DFT results

According to PET-OMat-S (machine-learned potential), Ni$_{2}$MnTl (space group Fm-3m, No. 225) has a lowest zone-center optical phonon frequency (negative if imaginary) of 133.5 1/cm.

According to PET-OMat-S (machine-learned potential), VMnC (space group I-4m2) has a stiffness matrix element C44 of 73.32 GPa.